Calculated properties

* Ba3V2O3S4 (space group P63), (10-11) surface, ending in BaS over S, from the bulk band edges: r2SCAN electron affinity 3.5 eV
* ordered Mg0.5Cd0.5GeP2 (space group I-4), (101) slab, outermost layer half a layer of P, subsurface Cd, from the bulk band edges: r2SCAN ionization energy 5.1 eV
* In2Se5 (space group C2/m), (11-2) surface, ending in Se over In: r2SCAN+rVV10 outer atoms move out from slab middle (Se) -0.01 Å
* InTa(PO4)2(SO4) (space group Cc), interstitial H: DD-RSH-CAM transition level above valence band (+1/0) 5.53 eV, transition level below conduction band (+1/0) 2.04 eV, transition level above valence band (0/-1) 6.79 eV, transition level below conduction band (0/-1) 0.78 eV